DFT results

Hf4MoPd in P4/mmm, #123 by r2SCAN -> mean density of states in a window of roughly ±0.2 eV centred on E_F 1.221 states/eV per atom
HfS3 in P21/m, Lu substituting for Hf, 1 in 8 by r2SCAN+D3(BJ)-ATM (remark: doubtful: the moment doesn't fit the electron count, so bands are partly filled on this k-mesh) -> net spin magnetisation per cell 0.888 μ_B, maximum local spin moment 0.072 μ_B
(010) CsKPt2O4 surface in Amm2, #38, 10.2 Å film by PBEsol -> surface energy σ 0.13 J/m2
(100) NiCu2Al surface in I4/mmm, #139, 3.5 Å film by r2SCAN -> average nearest-neighbor distance ⟨d_NN⟩ 2.403 Å, height difference between the highest and lowest nuclei in the film 1.764 Å, shortest nearest-neighbor distance 2.341 Å
(010) Y3Au2Ge4 surface in C2/m, #12, 8.7 Å film by TM (remark: doubtful: it includes the strain energy of another functional's geometry) -> surface energy σ 1.26 J/m2
AuAlS2 in P2/c, neutral S vacancy, 32-atom cell, from the pure elements by r2SCAN+D3(BJ)-ATM (remark: doubtful: it includes the strain energy of another functional's geometry) -> ΔE_f 2.06 eV
InAlBP3 in Imm2, #44 by PBEsol -> mean atomic volume 18.6 Å³/atom
Sc3AlN4 in P2/m, #10, V_N[0] center (site 5 of 6), 32-atom cell by r2SCAN -> avg. 1NN radial relaxation around the defect (+ outward, − inward) 0.059 Å, largest host-atom relaxation distance 0.069 Å
Zr2Rh2Ag in P4/mbm, (100) surface, 7.5 Å film by HSE06 (remark: doubtful: it includes the strain energy of another functional's geometry) -> surface energy σ 1.92 J/m2
Zr5TiZn4 in P4/mmm, #123 by PBEsol -> mean density of states in a window of roughly ±0.4 eV centred on E_F 0.836 states/eV per atom
(10-10) CdSnCl6 surface in R-3, #148, 9.0 Å film by revTPSS (remark: doubtful: it includes the strain energy of another functional's geometry) -> surface energy σ 0.10 J/m2
TaPt6Al in P4/mmm, #123 by optB86b-vdW -> mean density of states in a window of roughly ±0.4 eV centred on E_F 0.311 states/eV per atom